Calculated properties

Calculations on one triplet O2 molecule in non-crystalline SiCN hydrogenated to 21 at.% H (cell formula Si₄₆N₃₂C₂₆H₂₈) (at one cell's lowest site, centred 2.15 Å from the nearest atom of the undisturbed glass, closest contact O to H 2.10 Å, at rest) with r²SCAN+rVV10 (remark: the glass is a bond-switching model; the search can miss sites where the gas takes an electron or reacts; for the intact gas, which may also react with the glass) yield a Bader charge of the molecule of -0.15 e, a share of the free molecule's spin that stays on it of 0.94, a bond length in the molecule of 1.238 Å, a largest displacement of an atom of the glass of 0.11 Å and a strain energy of the glass of 0.02 eV. With rev-vdW-DF2, we obtain for the Mo(CO)₆ adsorbate on a tetragonal MoSi₂(112) slab with Si termination and a pre-existing Cl adlayer of 2.4 atoms nm⁻² (1.65 nm² cell) a Mo-C bond length within the adsorbate of 2.06 Å and a C-O bond length within the adsorbate of 1.15 Å. With ωB97M-V/C-PCM//B3LYP-D4, we obtain for hydrolysis of the Sn–O bond in the SnO₂ cluster model Sn(OH)₃-OSn(OH)₃ by H2O in aqueous solution (no further explicit waters, etchant at 1 mol/L, hydrolysis) (remark: this method missed its lab check; includes the metal's uptake of water; the metal may hold too few waters; forms with a further bridge, which can be much lower, were left out) a Gibbs energy of the reactant complex relative to the separated reactants (25 °C) of -18.3 kJ/mol, a Gibbs energy of the transition state relative to the separated reactants (Sn-O breaks, 25 °C) of 21.1 kJ/mol and a Gibbs energy of the product complex relative to the separated reactants (25 °C) of 27.6 kJ/mol. With rev-vdW-DF2, we obtain for the surface reaction Al(CH₃)₂I_ads → Al(CH₃)₂_ads + I_ads on single-crystal Mo(110) (remark: this method missed its lab check; the path may rise further; only an estimate, as no saddle converged; a reactant or product has no intact minimum) an energy of the transition state relative to the gas-phase reactant of -0.84 eV.